- rock-salt SnP [Fm-3m]: PET-OMAD-S (machine-learned potential) compression modulus 78 GPa
- intermetallic BaPdLiIn [R3m]: DFT-r2SCAN density ρ 5.486 g cm⁻³, ⟨d$_{NN}$⟩ 2.859 angstrom, unit-cell edge length a 4.661 angstrom, length of lattice vector c 17.64 angstrom, mean distance between the lithium site and the 6 closest atoms 2.744 angstrom
- lutetium chromium oxide (Lu$_2$CrO$_6$) [I-42m], [110], [001] shear strain component = +4.5%: DFT-r2SCAN calculated VBM–CBM gap 2.45 eV
- ScBiSbInO$_6$ [R3], under 2 GPa: DFT-PBEsol (remark: without LO-TO splitting) top zone-centre optical mode 651 cm^-1
- potassium nitride (KN$_3$) [P4/mmm], in the RbN$_3$ lattice: DFT-r2SCAN ⟨d$_{NN}$⟩ 1.661 angstrom, mean distance between the potassium site and the 8 closest atoms 3.092 angstrom
- magnesium thallium nitride (Mg$_6$Tl$_2$N) [Fm-3m]: rev-vdW-DF2 electronic density of states near the Fermi level (within about 0.2 eV) 0.431 states/eV per atom
- AuAt [F-43m]: PET-MAD-S 1.6 (machine-learned potential) formation energy per atom 0.10 eV per atom
- MoRh3Al2 [P4/mmm]: BEEF-vdW formation energy per atom -0.75 eV per atom